Calculated properties

Rb2Li2HfSe4 (space group C222) / GGA-PBEsol / mean atomic volume: 29 A^3/atom
Cs6AgAuO2 (space group P-6m2) / HSE06 hybrid DFT / computed Eg: 2.4 eV
AuSb (space group P6_3/mmc) / r2SCAN meta-GGA / electronic mean free path at T = 300 K: 5.978 nm
NiSnF6 (space group R-3), -3% uniaxial strain along [0001] / DD-r²SCANH / computed Eg: 8.5 eV
Mg2TiGa (space group P4/mmm) / r2SCAN meta-GGA / enthalpy of formation: -0.2 eV per atom
NbRu2Ge (space group Fm-3m) / r2SCAN meta-GGA / mean atomic volume: 15 A^3/atom
Mg2Y3Sc (space group P4/mmm) / DFT-LDA / computed Eg: 0.0 eV
Ga4SnSb2Te (space group I-42m) / r²SCAN0 / computed Eg: 1.4 eV
YScCu (space group I4mm), on the lattice of YScAg / r2SCAN meta-GGA / magnetization M: 0.0 μB per atom
NiPtBr6 (space group R-3) / PBEsol+SOC (remark: not the ground state) / maximum site-projected spin moment: 1.193 μB / largest absolute orbital contribution to an atom's magnetic moment: 0.114 μB
Cs3Au2I (space group Immm), -1% uniaxial strain along [001] / r2SCAN meta-GGA / E_strain: 0.122 meV per atom / stress along the uniaxial loading direction (positive for tension): -0.073 GPa
CoNiAgIr (space group Pmm2), on the lattice of CoNiAgCu / PET-OMat-S (machine-learned potential) / lowest optical-branch frequency at the BZ center (negative for an imaginary mode): 93.75 cm⁻¹
HgAl2Se2Te2 (space group C2) / GGA-PBEsol / bulk modulus K: 33 GPa
MgCd5S2Te4 (space group P3m1), at 1.5 GPa / r2SCAN meta-GGA / mean atomic volume: 30 A^3/atom
ZrCo2P2 (space group P-3m1), +3% uniaxial strain along [11-20], other dimensions held / HSE06 hybrid DFT / computed Eg: 0.0 eV
AgZn2InO4 (space group I-42m), -2% uniaxial strain along [110] / PET-MAD-S 1.6 (machine-learned potential) / lowest optical-branch frequency at the BZ center (negative for an imaginary mode): 50.07 cm⁻¹
HfNb2TaN4 (space group P3m1) / PET-OMat-S (machine-learned potential) / mean atomic volume: 11 A^3/atom
TiAu5 (space group Cmmm) / HISS / magnetization M: 0.2 μB per atom
ZrV2Al2 (space group P4/mbm) / DFT-LDA / average DOS within approximately ±0.2 eV of the Fermi level: 0.942 states/eV per atom
MgZnIn (space group F-43m), on the lattice of MgAuIn / r2SCAN meta-GGA / average DOS within approximately ±0.2 eV of the Fermi level: 0.331 states/eV per atom / ⟨vF⟩: 10.95 10⁵ m/s / direction-averaged Drude plasma frequency: 7.121 eV / product of resistivity and electron mean free path, averaged over directions: 11.56 10⁻¹⁶ Ω m²
IrRh7 (space group Fm-3m) / PET-OMat-S (machine-learned potential) / longitudinal sound speed in the polycrystalline material: 5.825 km s⁻¹ / transverse sound velocity vt of the polycrystalline aggregate: 3.349 km s⁻¹ / Debye temperature from elastic constants: 458.4 K
SrTiIrGa (space group F-43m) / r2SCAN meta-GGA / mean atomic volume: 18 A^3/atom
Ba2Lu2O5 (space group P4/mmm), -1.5% biaxial strain in the (001) plane / r2SCAN meta-GGA / strain perpendicular to the (001) plane: 1.460 %
CrRh2 (space group Immm) / r2SCAN meta-GGA (remark: not the ground state; doubtful) / ⟨vF⟩: 3.416 10⁵ m/s
TiPtSSe3 (space group Pm), +0.75% biaxial strain in the (100) plane / HSE06+D3(BJ) / computed smallest valence-to-conduction band gap at the same k-point: 0.709 eV / E_strain: 1.050 meV per atom / average in-plane stress (tensile positive): 1.294 GPa
Li4CuNBrCl (space group Imm2), +1% biaxial strain in the (010) plane / GGA-PBEsol (remark: without LO-TO splitting) / highest-frequency Γ mode without LO–TO splitting: 743 cm⁻¹
HfPtSi (space group F-43m), +1% uniaxial strain along [001] / GGA-PBEsol / E_strain: 0.738 meV per atom / stress along the uniaxial loading direction (positive for tension): 1.424 GPa
BaO3 (space group Aea2), at 5 GPa / optB88-vdW (remark: without LO-TO splitting) / highest-frequency Γ mode without LO–TO splitting: 859 cm⁻¹
YLaAl2Si2 (space group P-3m1) / r2SCAN meta-GGA / average DOS within approximately ±0.2 eV of the Fermi level: 0.245 states/eV per atom / direction-averaged Drude plasma frequency: 2.741 eV / free-carrier plasma energy in the c direction: 2.336 eV / product of resistivity and electron mean free path, averaged over directions: 36.66 10⁻¹⁶ Ω m² / basal-plane ρλ: 32.76 10⁻¹⁶ Ω m² / ρλ product along [001]: 48.15 10⁻¹⁶ Ω m²
In3Al3As4Sb2 (space group Cm) / r2SCAN meta-GGA / average bond length from In to its 4 closest atoms: 2.680 Å
AuSbO4 (space group C2/c) / GGA-PBEsol / bulk modulus K: 38 GPa
SrAg4 (space group I4/mmm) / WC (remark: doubtful: it includes the strain energy of another functional's geometry) / enthalpy of formation: -0.1 eV per atom